## gamma-Y2Si2O7 [P21/c], (010) surface, 10.8 Å film
rev-vdW-DF2 results
electron affinity: 2.59 eV

## tungsten(IV) selenide, freestanding sheet
r²SCAN results
electron affinity: 3.68 eV

## mercury(II) telluride, (110) surface slab, approximately 7 Å thick, with Se on the outermost Te sites
r²SCAN results
electron affinity: 4.92 eV

## monoclinic Zn6TeS2Se3 [#5], (100)-oriented surface, 6.0 Å slab
RPBE results
electron affinity: 3.47 eV

## rhombohedral GeSb2Se2Te2 [#160], freestanding sheet, 1 layer thick
HSEsol results
remark: doubtful
electron affinity: 5.17 eV

## trigonal Al3PAs2 [#156], (11-20)-oriented surface, 8.0 Å slab
r²SCAN results
electron affinity: 4.17 eV

## monoclinic ordered Sc2Se0.5Te2.5 [#8], freestanding sheet, 2-layer slab
rev-vdW-DF2 results
electron affinity: 5.09 eV

## rhombohedral BiSbSe2Te [#160], freestanding sheet, 1 layer thick
PBE0@PBE results
electron affinity: 4.22 eV